First-principles data

Within r2SCAN, orthorhombic Y2RuIrIn [Imm2, no. 44] is found to have an RMS Fermi speed of 0.42 ×10⁶ m/s, a logarithmic moment ω_ln of the Eliashberg function of 13 meV, an α²F(ω)/ω-weighted RMS phonon energy of 15 meV, a λ⟨ω²⟩ of 97 meV², a phonon energy ħω where cumulative λ(ω) reaches λ/2 of 13 meV and an energy of the highest-frequency phonon mode of 26 meV.
Within r2SCAN, trigonal Zr6O [P-31m, no. 162] is found to have an RMS Fermi speed of 0.34 ×10⁶ m/s, a logarithmic moment ω_ln of the Eliashberg function of 15 meV, an α²F(ω)/ω-weighted RMS phonon energy of 19 meV, a λ⟨ω²⟩ of 140 meV², a phonon energy ħω where cumulative λ(ω) reaches λ/2 of 16 meV and an energy of the highest-frequency phonon mode of 50 meV.
trigonal IrAuSn2 [P-3m1, no. 164] was studied in PBEsol+SOC, where its RMS Fermi speed equals 0.85 ×10⁶ m/s, its logarithmic moment ω_ln of the Eliashberg function equals 9.0 meV, its α²F(ω)/ω-weighted RMS phonon energy equals 11 meV, its λ⟨ω²⟩ equals 61 meV², its phonon energy ħω where cumulative λ(ω) reaches λ/2 equals 7.9 meV and its energy of the highest-frequency phonon mode equals 24 meV.
A15 Mo3Ga [Pm-3n, no. 223] was studied in r2SCAN, where its RMS Fermi speed equals 0.49 ×10⁶ m/s, its logarithmic moment ω_ln of the Eliashberg function equals 23 meV, its α²F(ω)/ω-weighted RMS phonon energy equals 25 meV, its λ⟨ω²⟩ equals 260 meV², its phonon energy ħω where cumulative λ(ω) reaches λ/2 equals 23 meV and its energy of the highest-frequency phonon mode equals 37 meV.